Task: estimate the ωB97X-D3(BJ) result for the reaction in which gaseous Ir(acac)(CO)₂ and SiCl₄ swap ligands to produce gaseous IrCl(CO)₂ and SiCl₃OC(CH₃)(CHC(CH₃)(O)) (acac: acetylacetonate).
Answer: entropy of reaction at 298 K and 1 bar 33.7 J/(mol K)

Q: What does r2SCAN ΔSCF on r2SCAN+rVV10 geometries give for a surface O atom (bonded to H and Zn, and to Zn of the adsorbate; donating an H bond to O; 0.6 Å above the adsorbate-free surface's top heavy atom; one of 2 alike) beside reacted ZnEt2 (split into C2H5Zn (on O) and C2H5 (on Zn)) on hydroxylated wurtzite ZnO(0001), with 5.6 bridging OH per nm² (coverage 0.92 per nm²) (remark: its lab check passed, but had no case like this; the slab has an unscreened polarization field; the slab's own field lowers the top's lines by roughly 0.2 eV against the substrate's; other products may be lower)?
A: The O 1s core-level binding energy (CLBE, from the surface's pre-adsorption vacuum level, aligned to one measured peak) is 534.38 eV, the ΔE_B(O 1s) relative to the substrate line is 1.10 eV and the initial-state component of the O 1s binding energy shift with respect to the substrate line is 0.02 eV.